DFT results

At the r2SCAN level, monoclinic InPdBa(001) in C2/m (5.7-Å-thick slab) shows a theoretical band-gap energy of 0.0 eV. According to optB88-vdW, the neutral S$_\text{i}$ defect in monoclinic SnPdS$_4$ in C2/m (pure-element reservoirs, 36-atom supercell) (remark: doubtful: it includes the strain energy of another functional's geometry) has a formation energy E$_f$ of 1.9 eV. At the r2SCAN level, Ta3NbCo8 in Imm2 (remark: doubtful) shows an E$_{mix}$ (ref. TaCo$_2$ and NbCo$_2$, both P63/mmc) of 0.825 meV atom⁻¹. At the HSE06 level, the neutral C$_\text{i}$ defect in cubic Ir$_7$Ta in Fm$\bar{3}$m (32-atom cell, Ta-rich growth conditions) (remark: doubtful: it includes the strain energy of another functional's geometry) shows a formation energy E$_f$ of 1.9 eV. According to LDA, the Cu$_\text{Ge}$ defect in ilmenite-type ZnGeO$_3$ in R$\bar{3}$ (1/8 substitution) (remark: doubtful: it includes the strain energy of another functional's geometry) has a substitutional energy of 5.1 eV. At the r2SCAN level, orthorhombic VIn$_2$O$_5$(001) in Cmcm (5.1-Å-thick slab) shows an average nearest-neighbour interatomic distance of 1.896 Å, an extent of the slab's atomic coordinates along the surface normal of 3.332 Å and a minimum atomic pair distance r$_{min}$ of 1.722 Å. According to r2SCAN+SOC, the neutral Va$_\text{Au}$ defect in tetragonal Au$_2$RhY in P4/mmm (32 atoms per supercell) has a mean density of states in a window of roughly ±0.4 eV centred on E$_F$ of 0.169 states/eV per atom. According to r2SCAN, a neutral Mo vacancy in MoRu4Al3 in I4/mmm (32-atom cell, from the pure elements) (remark: doubtful) has a formation energy E$_f$ of 4.1 eV.